corundum-type gallium oxide by HSE06@PBE → calculated VBM–CBM gap 4.40 eV; vs experiment: band gap 5.1 eV (α, corundum)